Formula; Symmetry; Functional; Result
Y6C3Te2; C2/m; r²SCAN; "C44 45.3 GPa; C55 46.9 GPa; C66 51.3 GPa; C15 -12.2 GPa; C25 12.7 GPa; C35 0.8 GPa"
Ba8As3P2; #10; r²SCAN+rVV10; "C44 15.3 GPa; C55 16.1 GPa; C66 7.2 GPa; C15 -3.4 GPa; C25 4.6 GPa; C35 1.4 GPa"
MnMg3Br8; #166; r²SCAN+U+rVV10; "C11 62.9 GPa; C12 17.7 GPa; C13 7.7 GPa; C33 24.8 GPa; C44 5.7 GPa; C14 1.6 GPa"
LaZrSbO6; P-31c; r²SCAN; "C11 257 GPa; C12 129 GPa; C13 94.4 GPa; C33 149 GPa; C44 58.1 GPa; C15 19.4 GPa"
PbCs2O2; #2; r²SCAN+rVV10; "C11 46.8 GPa; C12 15.3 GPa; C13 18.2 GPa; C22 33.1 GPa; C23 12.9 GPa; C33 33.6 GPa"
C14H16N8O4Pt; #2; r²SCAN+rVV10; "C45 0.4 GPa; C46 0.5 GPa; C56 0.0 GPa"
SnCu3Se3S; #8; r²SCAN; "C44 35.4 GPa; C55 35.3 GPa; C66 14.3 GPa; C15 0.0 GPa; C25 0.6 GPa; C35 0.4 GPa"
Ti4AuC2P; P-6m2; r²SCAN; "C11 290 GPa; C12 112 GPa; C13 127 GPa; C33 308 GPa; C44 73.6 GPa"
MnAu2Sn6; Immm; r²SCAN; "C44 12.4 GPa; C55 18.7 GPa; C66 9.4 GPa"
Sc2BiO2; #139; r²SCAN; "C11 166 GPa; C12 95.7 GPa; C13 33.5 GPa; C33 135 GPa; C44 17.1 GPa; C66 76.3 GPa"
CuYSrTe3; #11; r²SCAN+rVV10; "C11 54.4 GPa; C12 28.4 GPa; C13 33.5 GPa; C22 92.0 GPa; C23 21.2 GPa; C33 63.8 GPa"
MgTiPt2Bi2; I-42d; r²SCAN; "C11 157 GPa; C12 85.8 GPa; C13 83.5 GPa; C33 164 GPa; C44 46.9 GPa; C66 40.2 GPa"
SrAgAl2Si; Imm2; r²SCAN; "C44 55.6 GPa; C55 59.2 GPa; C66 39.2 GPa"
Ga2Ca3Sr2; #12; r²SCAN; "C44 16.7 GPa; C55 14.4 GPa; C66 20.1 GPa; C15 -0.7 GPa; C25 -2.4 GPa; C35 5.2 GPa"
Fe2Mn; #12; r²SCAN; "C44 99.5 GPa; C55 78.6 GPa; C66 98.5 GPa; C15 -33.9 GPa; C25 -6.9 GPa; C35 36.9 GPa"
La2Mg4RhPt; Amm2; r²SCAN; "C11 81.0 GPa; C12 58.3 GPa; C13 37.6 GPa; C22 72.7 GPa; C23 43.5 GPa; C33 114 GPa"
Ni3B (trinickel boride); #11; r²SCAN; "C44 148 GPa; C55 74.3 GPa; C66 62.5 GPa; C15 1.4 GPa; C25 4.9 GPa; C35 -14.4 GPa"
GaAg3Ba; #42; r²SCAN; "C11 59.7 GPa; C12 58.0 GPa; C13 46.2 GPa; C22 59.0 GPa; C23 47.4 GPa; C33 77.2 GPa"
MnHf6As2; #189; r²SCAN; "C11 230 GPa; C12 103 GPa; C13 93.9 GPa; C33 160 GPa; C44 99.2 GPa"
LiSrLuS3; C2/m; r²SCAN; "C11 117 GPa; C12 29.6 GPa; C13 37.2 GPa; C22 130 GPa; C23 34.7 GPa; C33 101 GPa"
Sc2S3 (scandium(III) sulfide); #148; r²SCAN; "C11 127 GPa; C12 40.0 GPa; C13 39.2 GPa; C33 111 GPa; C44 36.6 GPa; C14 -0.8 GPa"
CuNiP2O7; C2; r²SCAN+U; "C11 183 GPa; C12 67.0 GPa; C13 91.9 GPa; C22 271 GPa; C23 138 GPa; C33 238 GPa"
Sr3TeO6 (strontium orthotellurate); #148; r²SCAN; "C11 160 GPa; C12 66.7 GPa; C13 73.6 GPa; C33 130 GPa; C44 32.6 GPa; C14 0.3 GPa"
Al2Ca3Ge3O12; #230; r²SCAN; "C11 281 GPa; C12 91.4 GPa; C44 93.3 GPa"
LaBO3; Cmcm; r²SCAN; "C11 236 GPa; C12 75.6 GPa; C13 109 GPa; C22 233 GPa; C23 110 GPa; C33 293 GPa"
NaOH (sodium hydroxide); #11; r²SCAN+rVV10; C46 0.7 GPa
ordered Ba0.5Sr3.5MnTi3O12; #38; r²SCAN+U; "C44 105 GPa; C55 125 GPa; C66 126 GPa"
Al4In3Sr11; #225; r²SCAN; "C11 43.0 GPa; C12 17.5 GPa; C44 18.7 GPa"
AlMo; #129; r²SCAN; "C11 313 GPa; C12 91.8 GPa; C13 131 GPa; C33 273 GPa; C44 136 GPa; C66 118 GPa"
GaPd4Sc; #12; r²SCAN; "C11 195 GPa; C12 146 GPa; C13 106 GPa; C22 177 GPa; C23 139 GPa; C33 210 GPa"
PdMoTi3; #63; r²SCAN; "C11 249 GPa; C12 110 GPa; C13 136 GPa; C22 265 GPa; C23 106 GPa; C33 251 GPa"
K3GeO3NH2; #2; r²SCAN; "C24 -10.8 GPa; C25 -1.8 GPa; C26 -0.3 GPa; C34 -7.3 GPa; C35 -0.6 GPa; C36 3.4 GPa"